When a substitutional Zr impurity at the Hf site next to a substitutional Si impurity at the Hf site (Zr_Hf–Si_Hf) in orthorhombic hafnium oxide (Pca21) is calculated with DFT-HSE06, the E_bind (energy released on pairing) for Si_Hf^• + Zr_Hf^× → (Si_Hf-Zr_Hf)^• is 0.02 eV, the E_bind (energy released on pairing) for Si_Hf^× + Zr_Hf^× → (Si_Hf-Zr_Hf)^× is 0.02 eV, the E_bind (energy released on pairing) for Si_Hf′ + Zr_Hf^× → (Si_Hf-Zr_Hf)′ is 0.03 eV and the E_bind (energy released on pairing) for Si_Hf′′ + Zr_Hf^× → (Si_Hf-Zr_Hf)′′ is 0.04 eV.

We ran DFT-HSE06 on a substitutional N impurity at the O site next to a substitutional Mg impurity at the Si site (N_O–Mg_Si) in α-quartz silica (remark: Mg_Si–N_O can rearrange into a lower defect) and found that its E_bind (energy released on pairing) for Fermi level in the middle of the gap is 0.44 eV.

We ran PBE0 on Hf on In's site next to interstitial F in InGaZnO4 (P2/m) (an ordered alloy) (remark: Hf_In–F_i can rearrange into a lower defect; F_i can rearrange into a lower defect) and found that its E_bind (energy released on pairing) for Hf_In^• + F_i′ → (Hf_In-F_i)^× is 0.35 eV.

We ran DFT-HSE06 on Ca on Zr's site next to Cl on O's site in monoclinic ZrO2 (P21/c) (remark: the host may rearrange around Ca_Zr–Cl_O(+3); Ca_Zr–Cl_O(+3) may not be converged; the host may rearrange around Ca_Zr(0); the host may rearrange around Cl_O(+3)) and found that its E_bind (energy released on pairing) for Ca_Zr^× + Cl_O^••• → (Ca_Zr-Cl_O)^••• is 0.87 eV.